Simulation summary

formula	space group	functional	result
AgNiInF6	P-31c	r²SCAN+U	bandgap pressure coefficient αP -96.1 meV/GPa; computed band gap volume deformation potential 4.08 eV; computed direct band gap deformation potential ∂Eg,dir/∂ln V 4.05 eV; volume scaling exponent of the magnetic moment 0.01; bulk modulus 42.5 GPa
In2NpBr6	P2_1/c	r²SCAN+U	hull distance 97 meV atom⁻¹; theoretical density 4.75 g cm⁻³
C20H24F6N6O2Si	P-1	r²SCAN+rVV10	single-crystal elastic constant C24 2.0 GPa; single-crystal elastic constant C25 -1.6 GPa; single-crystal elastic constant C26 -1.8 GPa; single-crystal elastic constant C34 1.3 GPa; single-crystal elastic constant C35 4.3 GPa; single-crystal elastic constant C36 1.0 GPa
GdAg2O4	C2/c	HSE06 hybrid DFT	computed smallest direct band-gap energy Eg,dir 1.73 eV